First-principles data

CrF<sub>4</sub>⁻ formation by electron attachment to gas-phase CrOF<sub>4</sub> with loss of a neutral oxygen atom / r²SCAN-D4//ωB97X-D3(BJ) (remark: not checked against measurements) / thermochemical threshold energy at 0 K -0.08 eV
diamond cubic elemental silicon in Fd-3m, Ga-vacancy complex, charge 0, spin 1/2, about Cs symmetry, nucleus: Si with 3 Si at 2.34 to 2.35 Å, with the most spin / PBEsol on HSE06 geometries / net spin on the atom (in its Voronoi cell) 0.378 electrons
low-cristobalite SiO<sub>2</sub>(101) surface with 4.9 F per 100 Å², etch step (*O)2SiF2 + COF2(g) → (*O)SiF3 + *OCOF (COF2 breaking the Si-O back bond; once the site has reacted with 1 HF), 1.63 nm² surface cell / r²SCAN+rVV10 / change in the cell's outward dipole (with the products adsorbed, from the surface before the step) -0.04 e Å
interstitially dissolved B in the subsurface region of Al<sub>3</sub>Sc(111) terminated by Al and Sc, 1.1 B atoms/nm², lowest-energy site within 2.15 Å below the surface / r²SCAN+rVV10 on rescaled rev-vdW-DF2 geometries (remark: the same calculation in rev-vdW-DF2 missed its lab check on pure metals; a host atom moved far off its site) / absorption energy (B taken from gaseous BH3 minus 3/2 H2, negative if exothermic) -0.45 eV / energy relative to B on the surface -0.01 eV
the reaction CHCHC* → C2H2* + C* on Si-terminated C54-TiSi2(111) / optB88-vdW//rev-vdW-DF2 (remark: not checked against measurements; the surface itself rearranges) / reaction energy (each species adsorbed separately) -0.13 eV
wurtzite aluminium nitride in P6<sub>3</sub>mc, Li interstitial, direction-averaged, q = +1, n<sub>def</sub> = 1e20 cm⁻³, carrier-phonon scattering not included / r²SCAN + T-matrix and Boltzmann transport (remark: this method missed its lab check on dopants that give free carriers; the defect's scattering is probably a little low) / lattice thermal conductivity at 300 K (free paths limited by boundaries to 20 nm) 30.5 W/(m K) / lattice thermal conductivity at 300 K (free paths limited by boundaries to 100 nm) 71.7 W/(m K) / lattice thermal conductivity at 300 K (free paths limited by boundaries to 1000 nm) 148 W/(m K)
otherwise H-covered Si0.75Ge0.25(001)-2×1, strained to the lattice of Si (−1.0%), reaction Cl* + H* → HCl(g) (recombinative desorption) at neighbouring atoms of two dimers in one row (Si-Cl and Si-H), 2.36 nm² cell / rev-vdW-DF2//r²SCAN+rVV10 (remark: not checked against measurements; one random arrangement of the alloy) / reaction energy (to the separated products) 3.13 eV
Ru adatom on free-standing 1L 1H-MoTe<sub>2</sub> with one top-face Te atom exchanged for O / rev-vdW-DF2 on r²SCAN+rVV10 geometries (remark: not checked against measurements; assumes that the spin changes freely) / barrier to pass through the sheet from its deepest site 1.87 eV
a-TiO<sub>2</sub> with a surface OH coverage of 4.1 per nm², MoO2Cl2 adsorbed on a full inhibitor layer of bis(dimethylamino)dimethylsilane (bound by SiMe2(NMe2)2 + H* → SiC4H12N* + C2H7N; 2.0 per nm²), less one molecule per cell,, 1.46 nm² supercell / transition-state theory on rev-vdW-DF2//r²SCAN+rVV10 (remark: not checked against measurements; one patch of a glass that a learned potential made; with estimated vibrations) / Arrhenius activation energy of molecular desorption (400 °C) 0.82 eV / log10 of the rate constant of molecular desorption in s⁻¹ (250 °C) 9.5 / log10 of the rate constant of molecular desorption in s⁻¹ (400 °C) 11.2 / log10 of the rate constant of molecular desorption in s⁻¹ (550 °C) 12.3
gas-phase reaction P(NMe2)2 → P(NMe2) + NMe2 / a collision-limit estimate on PBE0-D3(BJ) (remark: not checked against measurements) / log10 of an upper bound on the high-pressure rate constant in s⁻¹ (200 °C) -10.9 / log10 of an upper bound on the high-pressure rate constant in s⁻¹ (300 °C) -5.7 / log10 of an upper bound on the high-pressure rate constant in s⁻¹ (400 °C) -2.1
reaction Ru(cymene)* + O* → Ru(cyclo[C(CH(CH2)(CH3))CHCHC(CH3)CHCH])* + OH* on Ru(10-15), cymene: p-cymene / harmonic transition-state theory on optB88-vdW//rev-vdW-DF2 (remark: the same calculation in rev-vdW-DF2 missed its lab check on barriers) / log10 of the forward rate constant in s⁻¹ (200 °C, per site at unit coverages) -2.9 / log10 of the forward rate constant in s⁻¹ (300 °C, per site at unit coverages) -0.1 / log10 of the forward rate constant in s⁻¹ (400 °C, per site at unit coverages) 1.8 / log10 of the backward rate constant in s⁻¹ (300 °C, per site at unit coverages) -0.4
an isolated pair of neutral Zr and Xe atoms, lowest electronic state found, relative to the separate atoms / scalar-relativistic MP2 (remark: not checked against measurements) / interaction energy (2.4 Å apart) 1.759 eV / interaction energy (2.6 Å apart) 0.858 eV / interaction energy (2.8 Å apart) 0.456 eV / interaction energy (3 Å apart) 0.274 eV / interaction energy (3.25 Å apart) 0.167 eV